Mn4FeSi3 (manganese iron silicide) (P-31m) by r2SCAN -> bulk modulus 142 GPa
SiSeS (P2_1/c), point defect H_{i} by the study of a defect (r2SCAN+rVV10, against HSE06's band edges) -> defect's formation energy in mid-gap, under the growth that favours it 1.89 eV
LuPdGa2 intermetallic (Cmcm), (112) facet by r2SCAN -> work function 4.13 eV
(102) K2TeBr2Cl4 surface (P2_1/c) by r2SCAN+rVV10 -> surface energy 0.21 J/m2
HfMoO4 (hafnium molybdenum oxide) (C2/m) by r2SCAN -> shear modulus 71 GPa, Young's modulus 184 GPa
SrFeTeO6 (C2) by r2SCAN -> shear modulus 46 GPa, Young's modulus 119 GPa
La4Ir2Br (lanthanum iridium bromide) (R-3m) by r2SCAN+D4 -> volume 31.9 Å³/atom
(101) anti-rutile Ti2N surface by r2SCAN -> surface energy 2.75 J/m2
YCuTe2 (yttrium copper telluride) (I-42d) by r2SCAN+rVV10 -> formation energy -0.80 eV/atom
Ga7Al8Sb17 (P1), no spin by HSEsol -> volume 29.0 Å³/atom
Nb6Co16Ge7 (Fm-3m) by r2SCAN -> density 9.09 g/cm³, energy above competing phases 111 meV/atom, cohesive energy 5.09 eV/atom, states at Fermi level 0.44 per eV per atom
Pd3Se2 (palladium selenide) (R32), (10-11) facet by r2SCAN -> work function 4.87 eV
Cu2ZnSiSe4 (I-4) by r2SCAN+rVV10 -> shear modulus 32 GPa, Young's modulus 83 GPa
MgGe4V2O12 (P1) by r2SCAN+U -> magnetic moment 0.00 μB/atom
La4Ga6O15 (lanthanum gallium oxide) (Ima2), ion: Cu, by: interstitial, directions: 1 by r2SCAN (on a learned potential's structures, which DFT didn't relax again where its forces were small, with any size correction from that potential's own relaxations) -> migration barrier for interstitial Cu along the easiest path 1.368 eV
HgGa2Se2 (mercury gallium selenide) (R-3m) by r2SCAN+D4 -> bulk modulus 24 GPa
NaYI4 (P2/c), (010) surface by r2SCAN -> ionization potential 6.47 eV
CoNbO4 (cobalt niobium oxide) (C2/m) by r2SCAN -> density 5.10 g/cm³, energy above competing phases 38 meV/atom, cohesive energy 5.95 eV/atom
B4C (Cm) by G0W0 from r2SCAN, before the exciton -> calculated band gap by G0W0, before the exciton 4.04 eV
BaAl(BO3)F2 (P6_3/m) by an estimate of Ce³⁺'s light (r2SCAN+U ΔSCF and a learned potential's force constants, scaled to measurement) -> estimated energy of Ce³⁺'s 5d-4f emission 4.72 eV
Sr3Au4Si4 (strontium gold silicide) (Immm) by r2SCAN -> bulk modulus 79 GPa
Mg2HgCd2Se5 (I-4m2), (001) surface by r2SCAN+rVV10 -> surface energy 0.25 J/m2
SrLaCuS3 (Pnma) by r2SCAN -> density 4.79 g/cm³, energy above competing phases 14 meV/atom, cohesive energy 5.05 eV/atom
Sc2MgO (scandium magnesium oxide) (P6_3/mmc), (20-21) facet by r2SCAN -> surface energy 1.15 J/m2
LiFe6Ga6 intermetallic (Immm), (110) facet by r2SCAN -> surface energy 1.75 J/m2
SrCu3Sb2 (strontium copper antimonide) (C2/m) by r2SCAN -> magnetic moment 0.00 μB/atom
Ba3Hf2O7 (I4/mmm), no spin by r2SCAN -> density 7.70 g/cm³, cohesive energy 6.75 eV/atom
Tl3TaSe4 (thallium tantalum selenide) (I-43m) by r2SCAN, without spin-orbit coupling, over all directions -> electron effective mass 1.00 m_e
Ga4GeSb2Te (I-42m) by r2SCAN -> magnetic moment 0.00 μB/atom
Zn2Sn2AsP3 (C2) by r2SCAN+rVV10 -> formation energy -0.26 eV/atom
Cd8Sn4Ge3SiP16 (I-4) by r2SCANh -> formation energy -0.20 eV/atom
Ni16ZrSi15O48 (P1) by r2SCAN+U -> volume 10.5 Å³/atom